According to DFT-PBEsol, cubic V3Ni (Pm-3n) has a V/N of 12.3 Å³ per atom.